DFT results

The point defect Cl_C in C (space group Fd-3m) (charge 0, spin 3/2, about C2v symmetry, nucleus: C with 4 C at 1.52 to 1.55 Å, 2.29 Å from the atom with the most spin, mean of 4 alike) was studied in r2SCAN on HSE06 geometries (remark: the ground state is unsure; in a test radical the isotropic part was over 25% off the all-electron value), where its isotropic ¹³C hyperfine coupling constant equals 12.6 MHz and its b(¹³C) (where A∥ = a + 2b) equals 1.01 MHz.
Within DD-PBE0 on HSE06 geometries, a v_Si-P_Si pair in 4H-SiC (space group P63mc) (4H polytype, charge 0, spin 3/2, on the hexagonal site of Si and the quasi-cubic site of Si, about Cs symmetry, nucleus: C with 3 Si at 1.84 Å, 3.38 Å from the atom with the most spin, mean of 2 alike) is found to have an isotropic ¹³C hyperfine coupling constant of 40.0 MHz, a b(¹³C) (where A∥ = a + 2b) of 18.4 MHz and a ∫(ρ↑ − ρ↓) dV over the atom's Voronoi cell of 0.632 electrons.